Calculated properties

clean TiN(100) versus amorphous SiO₂ with a surface OH density of 4.1 per nm², initial uptake of RuO4 after the inhibitor butylphosphonic acid (100 Pa; a layer with a one-molecule gap in each cell wherever it stays), under 10 Pa of precursor; transition-state theory on optB88-vdW//r²SCAN+rVV10 (no better than guessing on published processes) (remark: r2SCAN+rVV10 missed its lab check on sticking probabilities; first steps on ideal surfaces, not a film's selectivity; one patch of a glass that a learned potential made; the slab has a lower form; this approach missed its lab check on selectivity; uptake on TiN(100) is rough); log₁₀ of the uptake-rate ratio of TiN(100) to SiO₂ at 150 °C: 7.7; log₁₀ of the uptake-rate ratio of TiN(100) to SiO₂ at 250 °C: 6.9; log₁₀ of the uptake-rate ratio of TiN(100) to SiO₂ at 350 °C: 6.8